Calculated properties

Formula	Space group	Case	Method	Density of states within about 0.4 eV of the Fermi energy [states/eV per atom]
Mo3RuN4	No. 187	-	hybrid DFT (HSE06)	0.422
Y3Sc5S8	No. 166	Bi-on-Sc substitution (site 1 of 3), on 1 of 10 sublattice sites	BEEF-vdW	0.469